First-principles data

At the DFT-r2SCAN level, ordered LaNiGe$_{0.5}$Si$_{0.5}$ (P4mm) shows a N(E) within ~0.4 eV of E$_F$ of 0.727 states/eV per atom.
At the SCAN+rVV10 level, a neutral V vacancy (next to 8 V) in V3Al (Fm-3m) (32-atom cell, V-rich) (remark: doubtful: it includes the strain energy of another functional's geometry) shows an E$_{form}$ of 1.8 eV.
According to DFT-HSE06, the point defect Ba$_\text{Sr}$ in SrCa$_2$WN$_4$ (Pmn2$_1$) (substituted fraction x = 1/4) (remark: doubtful: it includes the strain energy of another functional's geometry) has a substitutional energy of 0.2 eV.
According to DFT-r2SCAN, the point defect Pt$_\text{Cu}$ in chalcopyrite CuInS$_2$ (x_Pt = 25%) has a c-axis length of 11.35 Å, an average distance from the dopant site to its 4 nearest neighbors of 2.378 Å and a lattice volume change on a per-atom basis of 1.279 %.
At the r2SCAN+rVV10 level, As substituting for Bi (site 1 of 3) in HfZr3Bi4 (Pmmn) (1 in 16) shows a substitutional energy of -1.4 eV.
At the PET-OMAD-S (machine-learned potential) level, Hf substituting for Nb in NbVSb4 (Cm) (1 in 6) shows a substitutional energy of -0.3 eV.
According to r2SCAN50, the point defect As$_\text{O}$ (site 6 of 6) in ordered SrHf$_{0.75}$Zr$_{0.25}$O$_3$ (P$\bar{1}$) (substituted fraction x = 1/24) (remark: doubtful) has a calculated widest gap in the density of states around E$_F$ of 4.279 eV.
At the DFT-r2SCAN level, As substituting for Se (next to 1 Mn and 2 Pt) in a sheet of MnPt2Se6 (1 in 18) shows a lattice parameter a of 3.675 Å, a unit cell dimension b of 18.67 Å, a thickness d from the bottommost to the topmost atom of 2.842 Å, an average distance from the dopant site to its 3 nearest neighbors of 2.507 Å and an areal strain based on area per atom of -1.169 %.